DFT results

crystal & symmetry & system & theory & remark & result & experimental value \\
\hline
Ni7Si3 & C2/m & - & r²SCAN & - & RMS Fermi velocity v$_{F}$,rms 3.34 10⁵ m/s; plasma energy along the a direction 4.28 eV; intraband plasma frequency for b-axis polarisation 3.75 eV; Drude plasma frequency for E ∥ c 3.15 eV & - \\
SrCoOSe & P6$_{3}$mc, no. 186 & - & r2SCAN+rVV10 & - & site magnetic moment (max.) 2.16 μ_B; J$_{s}$ 0.00 T; FM stabilisation energy against the most favourable competing order -30 meV per magnetic atom & - \\
Pr3GeCl3 & I4132 & - & r2SCAN+rVV10 & - & bulk elastic modulus 39 GPa & - \\
lead sesquioxide & P2$_{1}$/c, no. 14 & (100) slab & HSE06, as a correction to r2SCAN+rVV10 & - & HSE06-calculated ionization energy (IE) 5.90 eV; E$_{vac}$ − E$_{C}$ (HSE06) 3.88 eV & - \\
CsCl-type strontium telluride & Pm-3m, no. 221 & (321) slab & r2SCAN+rVV10 & - & ionization potential (IP) 4.10 eV & - \\
Ca$_{2}$IrSn$_{2}$ & C2/m, no. 12 & - & r²SCAN & - & formation enthalpy -0.69 eV/atom & - \\
BiTi$_{8}$O$_{7}$ & Cmmm, no. 65 & neutral oxygen vacancy, O-rich conditions & r²SCAN & - & formation enthalpy 5.82 eV & - \\
Hf$_{4}$RuCu & P4/mmm, no. 123 & - & r²SCAN & - & elastic shear modulus 68 GPa; Young's modulus of elasticity 175 GPa & - \\
ScV$_{3}$O$_{9}$ & C2/c, no. 15 & - & r2SCAN+rVV10 & - & net magnetization 0.00 μB per atom & - \\
α-antimony(III) telluride & - & - & QSGW with the vertex & - & vertex-corrected QSGW band gap 0.49 eV; smallest direct gap in vertex-corrected quasiparticle self-consistent GW 0.49 eV & band gap 0.3 eV (tetradymite, 298 K) \\
RaPd$_{2}$P$_{4}$ & I4/mmm, no. 139 & - & r²SCAN & - & formation enthalpy -0.72 eV/atom & - \\
KFeTi$_{3}$O$_{8}$ & Cm, no. 8 & neutral titanium vacancy & r2SCAN+U & - & M$_{tot}$(with vacancy) − M$_{tot}$(pristine) 0.00 μ_B & - \\
higher manganese silicide Mn$_{4}$Si$_{7}$ & - & sulfur in an interstitial position & r²SCAN & - & volume change on inserting one S atom 24.0 Å^3; change in total magnetic moment of the cell on adding one S atom 2 μ_B & - \\
Sb$_{14}$Te$_{13}$Se$_{8}$ & R-3, no. 148 & - & HSE06 with spin-orbit coupling & - & spin–orbit lowering of the HSE06 gap E$_{g}$ 0.33 eV & - \\
LiAlSe2 & Pna21 & - & r2SCAN+rVV10 & - & mass density 3.47 g/cm3; decomposition energy (negative if stable) -91 meV atom⁻¹; cohesive energy (E$_{coh}$) 3.94 eV/atom & - \\
Sc$_{6}$Ga$_{2}$N & Fm-3m, no. 225 & - & r²SCAN & - & bulk elastic modulus 85 GPa & - \\
BaAu$_{3}$Ga$_{2}$ & Pnma, no. 62 & - & r²SCAN & - & elastic shear modulus 22 GPa; Young's modulus of elasticity 61 GPa & - \\
aluminium vanadate & C2/m, no. 12 & - & r2SCAN+U & - & elastic shear modulus 88 GPa; Young's modulus of elasticity 226 GPa & - \\
wurtzite mercuric sulfide & - & - & r2SCAN+rVV10 & - & elastic shear modulus 13 GPa; Young's modulus of elasticity 37 GPa & - \\
BaCuSeF & P4/nmm, no. 129 & - & r²SCAN & - & formation enthalpy -2.26 eV/atom & - \\
AgZnInTe$_{3}$ & Cm, no. 8 & (100) slab & r2SCAN+rVV10 & may be polar & surface energy σ 0.48 J m⁻² & - \\
La$_{3}$HgO$_{2}$ & P-3m1, no. 164 & (01-11) slab & r²SCAN & - & E$_{vac}$ − E$_{F}$ 2.40 eV & - \\
Th5SbTe4 & P4/mmm & - & r2SCAN+rVV10 & - & net magnetization 0.00 μB per atom & - \\
CdGaSbTe & R3m, no. 160 & start: HSE06 & GW (G0W0 from HSE06) & - & computed bandgap 0.92 eV & - \\